Simulation summary

## amorphous SiOCN with 11% H (modelled as Si40O40N18C10H14), reaction Si-O + CH3OH → Si-OCH3 + H-O of one molecule with one Si-O bond, lowest found in a search over such bonds
r2SCAN+rVV10 results
remark: this method missed its lab check on reaction energies; the glass is a bond-switching model
reaction energy (from the free gas and the empty glass, negative if favourable): -0.93 eV

## bond cleavage in adsorbed SiClI₃ yielding SiI₃* + Cl* on the Mo/Si termination of tetragonal MoSi₂(110)
rev-vdW-DF2 results
remark: not checked against measurements
reaction energy (each species adsorbed separately): -0.52 eV

## low-density amorphous SiO₂ network, reaction Si-O + H2 → Si-H + H-O of one molecule with one Si-O bond, breaking one 1.63 Å bond, chosen for its low saddle-point energy, between an attacked Si with 4 O ligands and a leaving O linking 2 Si at an angle of 125°
r2SCAN+rVV10 results
remark: this method missed its lab check on reaction energies; the glass is a bond-switching model
reaction energy (from the free gas and the empty glass, negative if favourable): 0.91 eV

## HfBr₃* → HfBr₂* + Br* on Si-terminated HfSi(210) (b < c < a)
optB88-vdW//rev-vdW-DF2 results
remark: this method puts whole depositions too far uphill
reaction energy (each species adsorbed separately): 0.50 eV

## reaction Ir(hfac)(CO)* → Ir(hfac)* + CO* on Ir(100), hfac: hexafluoroacetylacetonate
rev-vdW-DF2 results
remark: this method puts whole depositions too far uphill; a bond is so stretched that an adsorbate may be little more than its pieces
reaction energy (each species adsorbed separately): 0.02 eV

## LiF(100), ligand transfer F* + Si(CH3)3(OCH3) → OCH3* + SiF(CH3)3, which hands OCH3 to a top Li atom (originally bonded to 5 F), 1.18 nm² cell
HSE06-D3(BJ)//r2SCAN+rVV10 results
remark: not checked against measurements; a surface atom is also pulled from its site; the product has a lower form
reaction energy (from the separated reactants to the separated products): 2.45 eV
desorption energy of the gaseous product: 1.24 eV

## bare zinc-blende ZnS(110), etch step *SH + *SH → *S + H2S(g) (H2S forming from SH and a neighbouring SH; once the site has reacted with 2 HF), 1.22 nm² cell
rev-vdW-DF2//r2SCAN+rVV10 results
remark: not checked against measurements; the initial surface has a lower form; the initial surface may have a lower form
reaction energy (to the separated products): -0.02 eV
reaction energy (to the adsorbed products, before desorption): -0.69 eV

## Cl-terminated Si₀.₅Ge₀.₅(100)-(2×1) with one Cl per dimer atom, etch step (*Si)2GeCl2 → the surface without it + GeCl2(g) (GeCl2 leaving; once the site has reacted with 1 HCl), at the Ge that starts bonded to Cl at 2.17, Cl at 2.19, Si at 2.41 and Si at 2.43 Å, whose 2.43 Å bond breaks, whose 2.41 Å bond breaks, 1.22 nm² cell
r2SCAN+rVV10 results
remark: this method missed its lab check on desorption; includes the strain of a crowded layer; one random arrangement of the alloy
reaction energy (to the separated products): 2.13 eV
desorption energy of the gaseous product: 0.58 eV

## bare (101̄0)-oriented wurtzite ZnO surface, etch step SOCl2(g) → Cl (on 2 Zn) + SOCl (on 1 O and 1 Zn), with the surface's Zn-O formed, and Zn-O parted (SOCl2 breaking its S-Cl bond), simulation box with 1.34 nm² in-plane area
RPBE//r2SCAN+rVV10 results
remark: not checked against measurements; a lower product lies off this path
reaction energy (from the separated reactants to the product): -1.79 eV

## amorphous GeSe2, reaction Ge-Se + HBr → Ge-Br + H-Se of one molecule with one Ge-Se bond, at one 2.36 Å bond picked as typical, with the attacked Ge bonded to 4 Se, and the leaving Se to 2 Ge at an angle of 102° to the bond
rev-vdW-DF2 on r2SCAN+rVV10 geometries results
remark: the same calculation in r2SCAN+rVV10 missed its lab check on reaction energies; a learned potential made the glass
reaction energy (from the free gas and the empty glass, negative if favourable): 0.29 eV

## surface reaction RhO₂_ads → RhO_ads + O_ads on single-crystal Rh(100)
optB88-vdW//rev-vdW-DF2 results
remark: this method puts whole depositions too far uphill
reaction energy (each species adsorbed separately): 0.12 eV

## clean Si(001)-2×1, reaction GeH3CH3(g) → GeH2CH3* + H* (dissociative adsorption) at facing atoms of two dimer rows (bare Si and bare Si), 2.36 nm² cell
rev-vdW-DF2//r2SCAN+rVV10 results
remark: not checked against measurements; a state with two lone dangling bonds may have a lower, spin-polarized form
reaction energy (from the separated reactants to the product): -1.86 eV

## the reaction COOH* → CO2* + H* on Al/Cu-terminated η2-CuAl(001) (axes b < c < a)
optB88-vdW//rev-vdW-DF2 results
remark: not checked against measurements
reaction energy (each species adsorbed separately): -0.66 eV

## Ti(0001) with its terrace covered by 3.4 Cl per nm², etch step *TiCl3 + *Cl → TiCl4(g) (the Ti is an adatom, and takes Cl from the terrace), periodic surface cell, 1.19 nm² in area
r2SCAN+rVV10 results
remark: not checked against measurements; r2SCAN+rVV10's magnetism here may be an artefact
reaction energy (to the separated products): 5.43 eV
reaction energy (to the adsorbed product in its lowest form found): 0.22 eV
desorption energy of the gaseous product (from its lowest adsorbed form found): 5.20 eV

## (2×1) Ge(100) with one iodine atom chemisorbed on each atom of the surface dimers, etch step (*Ge)2(*GeI)GeI + F2(g) → (*Ge)2GeIF + *GeIF (F2 breaking the Ge-Ge dimer bond), simulation box with 1.28 nm² in-plane area
r2SCAN+rVV10 results
remark: not checked against measurements
reaction energy (from the separated reactants to the product): -5.22 eV
reaction energy (from the separated reactants to the product, at the best site found): -5.30 eV

## loss of one F atom from adsorbed Hf(NH₃)F₃ to the Hf/N-terminated HfN(100) surface, leaving Hf(NH₃)F₂* and F*
RPBE//rev-vdW-DF2 results
remark: this method puts whole depositions too far uphill
reaction energy (each species adsorbed separately): -0.15 eV